Ti_W in free-standing monolayer 2H-WSe2 by r²SCAN+rVV10 (remark: such values missed their lab check) => (0/+) thermodynamic transition level above the valence band edge -0.17 eV, (0/+) thermodynamic transition level below the conduction band edge 1.87 eV, vacuum-aligned ε(+1/0) -5.52 eV, (-/0) thermodynamic transition level above the valence band edge 0.63 eV, (-/0) thermodynamic transition level below the conduction band edge 1.07 eV, vacuum-aligned ε(0/-1) -4.71 eV
Ru(0001), with a quarter layer of O in hcp hollows (2×2), etch step *Ru + *OH + HCl(g) → *Ru-Cl + H2O(g) (HCl turning OH into H2O; once the site has reacted with 1 HCl), 1.01 nm² cell by r²SCAN+rVV10 => product-state length of the new Ru-Cl bond 2.47 Å